Computed values

Formula & Space group & Case & Theory & Result \\
\hline
TaMoSe4 & Pmmn & - & PBE+D3(BJ) & longest distance from Mo to its first shell of neighbours 2.550 Å \\
TiW & P4/mmm & - & DFT (r2SCAN) & net magnetic moment 0.4 μB/atom \\
Li2BC2 & I4/mmm & - & r2SCAN+SOC & volume 10 Å³/atom \\
Mo2CoAl & F-43m & on the lattice of Cr2CoAl & DFT (PBE) & mean distance to the nearest neighbour 2.481 Å; mean distance from the Mo site to its 8 nearest neighbours 2.481 Å \\